We ran r2SCAN on Ir on Nb's site in amorphous NbN (mean over sites) (remark: not checked against measurements; a learned potential made the glass; some hops end in hardly any well; some hops don't start from their lowest state; sites were chosen for an easy hop of the host's atom) and found that its vacancy-hop activation energy relative to Nb self-diffusion (migration barrier difference minus binding energy) is 0.54 eV.